First-principles data

With r²SCAN, we obtain for rhombohedral Li3PdHF2 (R-3m) a heat of formation of -1.94 eV per atom.
Calculations on orthorhombic CsGeBr2Cl (Cmc2_1) with r2SCAN+rVV10 yield a heat of formation of -1.33 eV per atom.